First-principles data

* amorphous InGaZnO4 quenched at 3 K/ps, In atom (bonded to 6 O at 2.10 to 2.23 Å), defect-free, quenched sample 5: HSE06 on r²SCAN geometries (remark: such values missed their lab check, which had only other elements; a learned potential made the glass) C_Q(¹¹⁵In) -150 MHz